Calculated properties

Cd2STe (P-4m2), +1.2% uniaxial strain along [100]
functional: Stillinger-Weber (force field)
strain energy: 0.801 meV per atom
uniaxial stress (+ tensile, − compressive): 0.742 GPa

rhombohedral AlBN2 (R3m, #160), +1.5% strain applied along the [0001] axis
functional: r²SCAN
strain energy: 3.743 meV per atom
uniaxial stress (+ tensile, − compressive): 10.10 GPa

Sr8RuIr3 (Pm-3m), -1% uniaxial strain along [111]
functional: SevenNet-0 (machine-learned potential)
strain energy: 0.170 meV per atom
uniaxial stress (+ tensile, − compressive): -0.169 GPa

trigonal PdAuIn2 (P-3m1, #164), -1.5% (0001) biaxial strain
functional: PET-OMat-S (machine-learned potential)
strain energy: 3.237 meV per atom
average in-plane stress (tensile positive): -1.554 GPa

YInSc2Al2N6 (Cm), +3% shear strain between [001] and [010]
functional: r²SCAN
strain energy: 5.308 meV per atom
shear stress τ: 5.086 GPa

wurtzite ZnSe, +1% strain applied along the [1-100] axis
functional: PET-MAD-S 1.6 (machine-learned potential)
strain energy: 0.549 meV per atom
uniaxial stress (+ tensile, − compressive): 0.779 GPa

orthorhombic Be2C3 (Pnnm, #58), +3.6% strain applied along the [010] axis
functional: PET-OMAD-S (machine-learned potential)
strain energy: 7.221 meV per atom
uniaxial stress (+ tensile, − compressive): 7.941 GPa

akimotoite (MgSiO3) (R-3, #148), +1.5% strain applied along the [1-100] axis
functional: PET-MAD-S 1.6 (machine-learned potential)
strain energy: 2.303 meV per atom
uniaxial stress (+ tensile, − compressive): 5.578 GPa

monoclinic In2TeSe (Cm, #8), +3% strain applied along the [010] axis
functional: rVV10
remark: doubtful: it relaxed to a cell whose proportions differ from the given one's by over 8%
strain energy: 3.302 meV per atom
uniaxial stress (+ tensile, − compressive): 1.138 GPa

rhombohedral Bi2Se3, uniaxial ε_[11-20] = +2.4%, ε⊥ = 0
functional: rVV10
strain energy: 4.208 meV per atom
uniaxial stress (+ tensile, − compressive): 1.834 GPa

K2LiAlH6 (Fm-3m), +1.6% biaxial strain in the (001) plane
functional: WC
strain energy: 0.942 meV per atom
average in-plane stress (tensile positive): 0.934 GPa

HgZnSeS (Cc), -2.4% uniaxial strain along [010]
functional: MACE-MPA-0 (machine-learned potential)
strain energy: 2.380 meV per atom
uniaxial stress (+ tensile, − compressive): -1.259 GPa